With r²SCAN on r²SCAN+rVV10 geometries, we obtain for a free-standing (101) slab of tetragonal (P42/nmc) HfO2 with 6 cation layers (hkl for a 3.6 × 3.6 × 5.2 Å cell, adsorbate-free, 1 Hf → Ba substitution + 1 O vacancy per 45 Å² cell, Ba in cation layer 1 from the surface) (remark: not checked against measurements; the doped film is only metastable) a solution energy (taking up rock-salt BaO and giving off monoclinic HfO2) of -2.047 eV per Ba and a dopant-induced shift in the vacuum-level step ΔE_vac (dopant side minus far side) of -1.28 eV.
Calculations on Pca2₁ Hf0.5Zr0.5O2 with 6.25% Dy on cation sites, compensated by vacancies on 1.56% of O sites (fully relaxed, single Hf15Zr15Dy2O63 SQS) with r²SCAN+rVV10 (remark: not checked against measurements) yield a unit-cell edge length a of 5.265 Å, a b-axis length of 5.056 Å and a cell parameter c of 5.092 Å.
Calculations on a surface Ga atom (bonded to 3 O, and to O of the adsorbate; 0.1 Å above the adsorbate-free surface's top heavy atom) beside reacted acetylacetone (enol) (split into C5H7O2 (on Ga) and H (on O)) on adsorbate-free β-Ga2O3(010) (surface coverage 0.73 nm⁻²) with r²SCAN ΔSCF on r²SCAN+rVV10 geometries (remark: its lab check passed, but had no case like this; the surface is metastable, as it has a lower form; its calibration, in a metal, may not carry over; other products may be lower) yield an EB(Ga 2p3/2) (adsorbate-free surface E_vac = 0, calibrated to one experimental line) of 1123.82 eV.
With PBE0-D3(BJ)//ωB97X-D3(BJ), we obtain for the gas-phase ion-pair formation e⁻ + WCp(CO) → WCp⁻ + CO⁺ + e⁻ (remark: not checked against measurements; a ground state's spin is unsure) a thermochemical threshold at 0 K of 15.87 eV.
With DFT-r2SCAN, we obtain for an In atom (bonded to 5 O at 2.01 to 2.30 Å) in amorphous InGaZnO4 with a low mass density of 5.24 g cm⁻³ (quenched sample no. 6, free of defects) (remark: such values missed their lab check, which had only other elements; a learned potential made the glass) a quadrupole coupling constant C_Q of ¹¹⁵In of -323 MHz and an EFG asymmetry parameter η of 0.70.
With PBEsol ΔSCF on r²SCAN+rVV10 geometries, we obtain for a surface Si atom (bonded to 4 O; 2.2 Å below the adsorbate-free surface's top heavy atom) beside reacted hexafluorobutadiene (split into C5H3F5 (with CH3 from the slab, with no bond to the surface) and F (on Si)) on amorphous SiO2 with 4.1 Si-CH3 per nm² (coverage 0.69 per nm²) (remark: its lab check passed, but had no case like this; one small patch, and a learned potential made the glass; other products may be lower) an EB(Si 2p3/2) (adsorbate-free surface E_vac = 0, calibrated to one experimental line) of 107.95 eV and a Si 2p3/2 BE shift from the substrate signal of 0.12 eV.
With ωB97M-V//ωB97X-D3(BJ), we obtain for cleavage of the InH2(C2H4)–H bond in gas-phase InH3(C2H4) (remark: not checked against measurements) a BDE at 0 K of 3.04 eV.
Calculations on the transition state of the gas-phase reaction HfCp2Cl2 + HOSiH2OSiH2OH → Hf(OSiH2OSiH2OH)CpCl2 + CpH (singlet path, step 1 of 2; path: direct proton transfer from the second OH; second reactant: a molecular model of a pair of neighbouring silanols; surface modeled: silica) with ωB97X-D3(BJ) yield a r(Hf–C) of the scissile bond of 3.12 Å, a Mayer bond order of the Hf–C bond broken in the reaction of 0.39, a H-O distance (shorter bond that the reaction breaks) of 1.00 Å, a H-O Mayer bond order (shorter bond that the reaction breaks) of 0.76, a H-O distance (longer bond that the reaction breaks) of 1.17 Å and a H-O Mayer bond order (longer bond that the reaction breaks) of 0.40.
Calculations on the H–Ti pair (neutral atoms, isolated) (vs. Ecm, classical scattering on the repulsive part of V(r), lowest state found) with scalar-relativistic Hartree-Fock (remark: not checked against measurements) yield a transport cross section at 100 eV of 0.810 Å², a transport cross section at 300 eV of 0.358 Å², a transport cross section at 1000 eV of 0.111 Å² and a transport cross section at 3000 eV of 0.0296 Å².
With DFT-HSE06, we obtain for polar orthorhombic (space group No. 29) Hf0.5Zr0.5O2 with Ge on 3.12% of cation sites and uncompensated V_O on 1.56% of the O sublattice (fully relaxed, single Zr16Hf15GeO63 SQS) (remark: not checked against measurements) a Hill average of the bulk modulus, KH of 198 GPa and a polycrystalline shear modulus in the Hill approximation of 106 GPa.
Calculations on the reaction SiMe3(NMe2) → SiMe3* + NMe2* (SiMe3(NMe2) = (dimethylamino)trimethylsilane) on bare Cu(111) (0.88 nm² cell, gas at 10 Pa) with transition-state theory on optB88-vdW//r²SCAN+rVV10 (remark: r2SCAN+rVV10 missed its lab check on sticking probabilities; with estimated vibrations) yield a log k (base 10, k in s⁻¹) for the surface reaction from the adsorbed state at 250 °C of -4.3.
With DFT-r2SCAN, we obtain for a fluorine-on-carbon substitution (F_{C}) in 4H-silicon carbide (P63mc, hexagonal) (global-minimum configuration found for each charge state) (remark: not checked against measurements) a minimum eigenvalue of the elastic dipole tensor P(q = +3), electron chemical potential at the VBM (positive for a defect that expands the host) of -1.4 eV, an elastic dipole tensor, middle principal component, q = +3, EF at VBM, positive if the defect expands the lattice of 10.6 eV and a maximum principal elastic dipole, charge +3, EF − E_VBM = 0 (positive for expansion) of 12.7 eV.
Calculations on regular O atom near the a-Al2O3/a-InGa3Zn2O8 interface (1.6 Å into the amorphous InGa3Zn2O8 from interface 2, total charge +1, reaction: O-H → H on another O, sought towards the channel's middle) with DFT-r2SCAN (remark: one path at one site in one model; the products have a lower arrangement; only H's modes are counted; not checked against measurements) yield a vibrational zero-point term in the forward activation barrier for ¹H of -0.148 eV, a ΔE_ZPE‡ (forward, D) of -0.105 eV, a ΔE_ZPE,rev (H) of -0.119 eV, a ZPE correction to the reverse activation energy (D) of -0.084 eV, a zero-point energy contribution to ΔE of reaction, with hydrogen of -0.029 eV and a reaction-energy shift from zero-point motion for ²H of -0.021 eV.
With scalar-relativistic r²SCAN, we obtain for the Cr–Tl pair (neutral atoms, isolated) (ΔE = E_pair − ΣE_atom, lowest electronic state identified) (remark: not checked against measurements; lacks spin-orbit coupling, which matters here) an interatomic potential at 1.6 Å of 16.53 eV, an interatomic potential at 1.8 Å of 6.939 eV, an interatomic potential at 2 Å of 2.557 eV, an interatomic potential at 2.2 Å of 0.607 eV, an interatomic potential at 2.4 Å of -0.351 eV and an interatomic potential at 2.6 Å of -0.813 eV.
Calculations on the reaction AlH2(N(CH3)3)* → AlH2* + N(CH3)3* on Al-terminated Al3Ta(110) with harmonic transition-state theory on optB88-vdW//rev-vdW-DF2 (remark: the same calculation in rev-vdW-DF2 missed its lab check on barriers) yield a log10(kf/s⁻¹) at 200 °C of 6.9, a log10(kf/s⁻¹) at 300 °C of 8.1, a log10(kf/s⁻¹) at 400 °C of 8.9 and a log10 of the reverse rate coefficient in s⁻¹ per surface site at 300 °C, for unit coverages of the reacting species of 8.3.
Calculations on gaseous HfCpBr (name: bromo(cyclopentadienyl)hafnium) with binary-encounter-Bethe (BEB) theory on Hartree-Fock orbitals with an ωB97M-V threshold (remark: not checked against measurements; Hartree-Fock's electronic state may differ from DFT's; a ground state's spin is unsure; spin-contaminated) yield a total electron ionization (EI) cross-section maximum of 19.8 Å² and an electron energy at the ionization cross section maximum of 66 eV.